| formula | space group | system | functional | remark | result |
|---|---|---|---|---|---|
| an O vacancy holding one H in amorphous In-Ga-Zn oxide (In:Ga:Zn = 1:1:4) | - | - | r²SCAN | a learned potential made the glass; not checked against measurements; in r2SCAN it would probably ionise first at some sites | σ over sites of the lowest single-hop barrier for metal-bonded H to hydroxyl, charge +1 0.16 eV; SD over sites of the lowest one-hop barrier, H moving among the metal atoms, q = +1 0.63 eV |
| a-Al₂O₃ slab with 7.2 surface OH per nm² | - | Mo(CO)6 adsorbed on a full inhibitor layer of iodoethane (bound by EtI + H* → C2H5* + HI; 4.5 per nm²), 1.11 nm² cell | optB88-vdW//r2SCAN+rVV10 | not checked against measurements; one patch of a glass that a learned potential made; the slab has a lower form | molecular E_ads, negative for exothermic adsorption -0.80 eV |
| initially bare RuAl(110), after adsorbing 12.0 N per nm² | - | reaction NH3(g) → N(surface) + 3/2 H2(g), 1.00 nm² cell | RPBE//r2SCAN+rVV10 | r2SCAN+rVV10 missed its lab check; a rebuilt layer, which a real surface needn't reach; r2SCAN+rVV10's magnetism here may be an artefact | cumulative average reaction energy up to this coverage, starting from zero 0.89 eV |
| V_O–2H complex near the a-Al₂O₃/bixbyite In₂O₃(001) interface | - | 4.7 Å into the bixbyite In2O3 from interface 1 | TASK | one site in one model; shallow levels aren't counted; the passivant doesn't stay bonded at the defect | lowest-energy charge state when the Fermi level lies at the valence band edge of bixbyite In₂O₃ 4 e; charge state of lowest formation energy with EF at the CBM of In₂O₃ in the bixbyite structure 2 e |
| (101)-oriented TiO₂/HfO₂ superlattice in the rutile structure | - | 2 and 1 cation planes in turn, stress-free, space group P21/c | PBEsol | not checked against measurements; the rutile cell can't hold a distortion that may lower it | minimum Γ-point optical phonon wavenumber (36-atom cell, without LO/TO splitting) 46 cm^-1; frequency of the highest zone-center optical mode (36 atoms per cell, no LO/TO splitting) 800 cm^-1 |
| F⁻ attack on a Si(OH)₃-OSiH₃ cluster representing SiO₂ with Si–O bond rupture in aqueous medium | - | no further explicit waters, etchant at 1 mol/L, associative path | DLPNO-CCSD(T)/CBS//B3LYP-D4 plus ωB97M-V/SMD solvation | this method missed its lab check; with so few waters the separated reactants lie too high, so the etchant seems too reactive | effective activation Gibbs energy at 25 °C (maximum rise above the lowest preceding minimum, reactants included) 42.2 kJ/mol; decadic logarithm of the Eyring–Polanyi rate per bond in s⁻¹ at 25 °C with etchant at 1 mol dm⁻³ 5.4 |
| gaseous SeI3 | - | name: selenium triiodide | B2GP-PLYP-D3(BJ)//ωB97X-D3(BJ) | not checked against measurements; probably a little low, as the bonds to iodine come out too short | VEA 3.01 eV |
| BH₂OC(CF₃)(CHC(CF₃)(O)) adsorbed on the Rh (211) facet | - | - | optB88-vdW//rev-vdW-DF2 | the same calculation in rev-vdW-DF2 missed its lab check | E_ads (negative if bound) -2.80 eV; formation energy referenced to gas-phase BH₃, H₂O, CH₄, HF and H₂ 5.17 eV |
| AlCl₃ adsorbed on a bare anatase TiO₂(001) slab | - | coverage 0.78 per nm², intact | ωB97M-V//r2SCAN+rVV10 | not checked against measurements; partly dissociated, with a bond stretched by over 18%; the real surface's reconstruction is left out; a bond of the surface opens | adsorption energy using one-half the total energy of free Al₂Cl₆ as the zero -3.75 eV |
| amorphous In-Zn mixed oxide with a molar In-to-Zn ratio of 1:1 | - | O atom (bonded to 4 In; 3.35 Å from the defect) at interstitial H (charge -1; as H on metal; nearest metals In at 1.7 Å, In at 1.9 Å, In at 2.7 Å, In at 2.8 Å and In at 3.4 Å) | LAK on r2SCAN geometries | such values missed their lab check; a learned potential made the glass; usually not the lowest form at this charge; the sign means little, as η is near 1 | ¹⁷O QCC (C_Q) 1.24 MHz |
| monoclinic HfO₂ | - | (N_O–N_O) defect complex, charge +1, at a 3-fold site of O, C1 symmetry, atom: the other of the defect's two N, with 1 N and 2 Hf as neighbours | r²SCAN | - | highest single-atom vibrational wavenumber with all other atoms frozen 842 cm^-1; middle principal Einstein frequency of the atom with the rest of the lattice held fixed 579 cm^-1; lowest principal Einstein frequency of the atom with the rest of the lattice held fixed 346 cm^-1 |
| AlAs | - | Ti_Al, with the pure elements as reservoirs | HSE06 | a hybrid suits this metal reservoir poorly; not checked against measurements | formation energy (EF = Eg/2) 0.62 eV; ground-state defect charge for EF − EV = Eg/2 0.00 e; defect formation energy of the +1 charge state for EF at the valence band edge -0.03 eV; defect formation energy of the 0 charge state for EF at the valence band edge 0.62 eV; defect formation energy of the -1 charge state for EF at the valence band edge 2.34 eV |
| bare Ru(0001) | - | C atom (in C12H13Ru; bonded to 2 H and 2 C; one of 2 alike) of reacted (benzene)(1,3-cyclohexadiene)ruthenium (split into C12H13Ru (on Ru) and H (on Ru)), coverage 0.99 per nm² | r2SCAN+rVV10 | other products may be lower | minimum bond distance r_min(C–H) 1.09 angstrom; longest C–H bond length 1.10 angstrom; length of the shortest carbon–carbon bond 1.52 angstrom; maximum C–C bond length 1.53 angstrom; vertical distance above the highest heavy atom of the adsorbate-free surface 4.3 angstrom |
| bare TiN(100) | - | C atom (bonded to H and 2 O) of intact adsorbed HCOOH, coverage 0.86 per nm² | r2SCAN ΔSCF on r2SCAN+rVV10 geometries | its lab check passed, but had no case like this; at best metastable, as a reacted form is lower | C 1s binding energy (referenced to the Fermi level, calibrated to one measured line) 287.54 eV |
| gas-phase dissociative ionization e⁻ + GaMe(OAc) → GaMe + OAc⁺ (rearranged) + 2 e⁻ | - | - | ωB97M-V//ωB97X-D3(BJ) | not checked against measurements | 0 K thermochemical threshold energy 10.70 eV |
| CdTe | #216 | in shear on (111) along [1-10], other stresses relaxed | r²SCAN | - | length of the most stretched Cd–Te bond at 17.5% shear strain 2.859 angstrom; length of the most stretched Cd–Te bond at 21% shear strain 2.867 angstrom; length of the most stretched Cd–Te bond at 24.5% shear strain 2.877 angstrom; length of the most stretched Cd–Te bond at 28% shear strain 2.887 angstrom; length of the most stretched Cd–Te bond at 31.5% shear strain 2.898 angstrom; length of the most stretched Cd–Te bond at 35% shear strain 2.911 angstrom |
| Zn-Si co-doped wurtzite AlN with 16.7% Zn and 16.7% Si on the cation sites | - | (0001) film at +1% biaxial strain, one quasi-random Al32Zn8Si8N48 cell | r2SCAN+rVV10 | - | ECN of N 3.7; average bond length of N 1.875 angstrom |
| silicon (100) surface in the 2×1 reconstruction with one hydrogen atom bonded to each dimer atom | - | C atom (in CO; bonded to O, and to 2 Si of the surface) of reacted CO (inserted into a surface Si-Si bond), coverage 0.85 per nm² | HSE06 ΔSCF on r2SCAN+rVV10 geometries | other products may be lower; less sure, as electrons probably drifted into a level that the hole pulls down | C 1s XPS peak position on a binding-energy scale zeroed at the adsorbate-free surface's vacuum level and calibrated with one measured line 290.41 eV |
| amorphous In-Zn mixed oxide with a molar In-to-Zn ratio of 2:1 | - | O atom (bonded to 2 In and 2 Zn; 2.77 Å from the defect) at interstitial H (charge -1; as H on metal; nearest metals Zn at 1.6 Å, In at 2.1 Å, In at 3.1 Å, In at 3.6 Å and Zn at 3.6 Å) | r²SCAN | such values missed their lab check; a learned potential made the glass; usually not the lowest form at this charge; the sign means little, as η is near 1 | ¹⁷O QCC (C_Q) 1.21 MHz; EFG asymmetry parameter η 0.90 |
| InGaZnO₄ | #10 | (F_O–Fᵢ) defect complex, Ga and Zn ordered in rows, charge +2, spin 1, on the O site with 2 Ga and 2 Zn at a mean 1.99 Å, about C1 symmetry, nucleus: F with 1 Ga at 1.84 Å, part of the defect, 5.86 Å from the atom with the most spin | DD-PBE0 on HSE06 geometries | the defect's images may have set the spin's place | a_iso(¹⁹F) -0.77 MHz; anisotropic hf coupling A_aniso of ¹⁹F (A∥ = A_iso + 2A_aniso) -0.69 MHz; Voronoi atomic spin population ρ 0.001 electrons |
| hydrogen interstitial close to the amorphous Al₂O₃/amorphous InGaZnO₄ interface | - | 0.5 Å into the amorphous InGaZnO4 from interface 1, bonded to 1 O at charge +1, bonded to 1 Ga + 1 Zn at charge -1 | HSE06 | one site in one model; a metastable level; this method missed its lab check; includes rebonding | vertical charge transition level above the VBM of amorphous InGaZnO₄ (charge -1 → 0) 0.19 eV; reorganisation energy released in charge state 0 after vertical charge transition from -1 1.66 eV; offset ΔQ of the potential energy minima in the configuration coordinate diagram, 0/-1 10.0 amu^½ Å |
| gas-phase abstraction reaction of RuCl₄ with SiH₃ to give RuCl₃ and SiH₃Cl | - | - | transition-state theory with Eckart tunneling on CCSD(T)//ωB97X-D3(BJ) | not checked against measurements; in ωB97M-V at 300 °C it's limited by collisions, so only an upper bound; a ground state's spin is unsure; needs a change of spin, so may be far slower; overstated, as the saddle lies below the reactants; its basis overbinds saddles with such heavy atoms, so the barrier is probably too low | log10 k at 100 °C (quartet path, high-pressure limit, k in cm³ molecule⁻¹ s⁻¹) -9.4; log10 k at 200 °C (quartet path, high-pressure limit, k in cm³ molecule⁻¹ s⁻¹) -9.3; log10 k at 300 °C (quartet path, high-pressure limit, k in cm³ molecule⁻¹ s⁻¹) -9.3; log10 k at 400 °C (quartet path, high-pressure limit, k in cm³ molecule⁻¹ s⁻¹) -9.2 |
| SiHCl₃ adsorbed on CoSi₂(110) exposing both Co and Si atoms | - | - | r2SCAN+rVV10//rev-vdW-DF2 | the same calculation in rev-vdW-DF2 missed its lab check on binding energies; some starts fell apart, so it may be short-lived | adsorption free energy in the harmonic approximation at 200 °C and 10 Pa 0.73 eV; adsorption free energy in the harmonic approximation at 300 °C and 10 Pa 0.97 eV; adsorption free energy in the harmonic approximation at 400 °C and 10 Pa 1.20 eV |
| W monomer on a monolayer of Nb strained pseudomorphically to Ta(110) | - | - | PBEsol | the same calculation in r2SCAN+rVV10 missed its lab check on metal adatoms; the added element's arrangement is assumed | atomic adsorption energy with respect to the isolated atom (negative means binding) -6.723 eV |
| CH₂CHC(O)CHCHCHCH + O → CH₂CHC(O)CHCHCHC + OH reaction with all species adsorbed on Ni(111) | - | - | rev-vdW-DF2 | not checked against measurements; close to its periodic image, so may depend on the cell's size | ΔEr (each adsorbed species calculated separately) 0.18 eV |
| gaseous Ru(allyl) | - | name: (allyl)ruthenium | B2GP-PLYP-D3(BJ)//ωB97X-D3(BJ) | not checked against measurements; lacks the spin-orbit correction | VEA 0.33 eV |
| N_O in amorphous In-Zn oxide (In:Zn = 1:3) | - | at an O site originally bonded to Zn at 1.97 Å, Zn at 1.99 Å, Zn at 2.06 Å, In at 2.22 Å | HSE06 | a learned potential made the glass; not checked against measurements, and a related check on crystals missed; one site in one model | reaction energy Er for occupying the vacant O site from ½N₂ (charge state going from 0 to -1, electron chemical potential at the CBM, negative if downhill) 0.04 eV; reaction energy Er for occupying the vacant O site from ½N₂ (charge state going from +2 to -1, electron chemical potential at the CBM, negative if downhill) 0.51 eV |
| isolated neutral Li–Be diatomic system | - | lowest electronic state found, spin-unrestricted | scalar-relativistic r2SCAN | - | ⟨S²⟩ value at R = 1.2 Å 3.75; ⟨S²⟩ value at R = 1.3 Å 0.81; ⟨S²⟩ value at R = 1.4 Å 0.80; ⟨S²⟩ value at R = 1.5 Å 0.79; ⟨S²⟩ value at R = 1.6 Å 0.78; ⟨S²⟩ value at R = 1.8 Å 0.77 |
| an isolated pair of neutral Sb and Te atoms | - | lowest electronic state found, head-on collision, by centre-of-mass energy | scalar-relativistic LDA | not checked against measurements | r_min at 1 eV 1.986 angstrom; r_min at 3 eV 1.918 angstrom; r_min at 10 eV 1.766 angstrom; r_min at 30 eV 1.547 angstrom; r_min at 100 eV 1.257 angstrom; r_min at 300 eV 1.003 angstrom |
| Ca-substituted polar orthorhombic Hf₀.₅Zr₀.₅O₂ with Ca on 3.12% of cation sites and 1.56% of the O sites vacant to compensate it | - | (111) film at 0% biaxial strain, one quasi-random Zr16Hf15CaO63 cell, uniform polarization reversal with oxygen crossing the cation planes, through Pbcm | r²SCAN | not checked against measurements | ferroelectric switching barrier 162.4 meV per formula unit; relative energy of the reversed state (initial state = 0, dopants not redistributed) 0.8 meV per formula unit; spontaneous polarization Ps (half the switched charge along c) 67.1 μC cm⁻² |
| substitutional N_O in the TiN(001)-electrode/a-Ta₂O₅/TiN(001)-electrode stack | - | 2.1 Å from the electrode's outer plane at interface 1, at a site bonded to 2 Ta + 1 Ti, 8.6×10¹³ per cm² | LAK | one site in one model | Bader electron transfer from the defect to the electrode -0.32; nitrogen Bader charge -1.58 e |
| an adatom of Br on free-standing monolayer 2H-WSe2 | - | - | HSE06 | such sites, shapes and spins missed their lab check | Br height above the top atomic layer in charge state 0 2.71 angstrom; net atomic charge of Br from Bader analysis, charge state 0 -0.30 e; total spin magnetisation (q = -1) 0.0 μ_B; d(Br–Se) to the nearest neighbour at q = -1 3.30 angstrom; Br height above the top atomic layer in charge state -1 2.72 angstrom; net atomic charge of Br from Bader analysis, charge state -1 -0.73 e |